Computed values

* B<sub>4</sub>C(010) (Cm) grown on YNiSb(110) (F-43m): r2SCAN+rVV10 work of separation 2.97 J/m², shortest distance across 2.03 Å, interface dipole 0.93 eV
* Pm-3m TmTl(100) on I4/mmm Ba3In2O6(001): r2SCAN+rVV10 with HSE06 band edges (remark: this method failed a lab check: a barrier's change between two metals on one substrate; 4f levels left out) electron barrier -0.39 eV, hole barrier 2.50 eV